Simulation summary

At the r²SCAN+SOC level, Mg4Rh7P6 [Im-3m] (r2SCAN structure) shows an average carrier speed at the Fermi level of 3.48 ×10⁵ m/s.